Simulation summary

formula & space group & system & functional & remark & result & experimental value \\
\hline
B19 MoIr & No. 51 & (001) surface, 4.8 Å thick film & DFT (r2SCAN) & - & mean distance to the nearest neighbour 2.651 Å; distance between the film's outermost nuclei 2.869 Å; shortest distance between two atoms 2.651 Å & - \\
In16 N1 O23 & No. 1 & - & DFT-LDA & - & largest spin moment on one atom 0.546 μB & - \\
wolframite nickel(II) tungstate & - & - & DFT (r2SCAN) & not the ground state & calculated band gap 1.53 eV & band gap = 2.97 eV (wolframite) \\
ordered GaTe0.25Se0.75 & No. 156 & iodine-on-selenium substitution (site 1 of 3), +2.4% (0001) epitaxial strain, dopant fraction 1/12 & MACE-MPA-0+D3(BJ) (machine-learned potential) & - & substitution energy 0.22 eV & - \\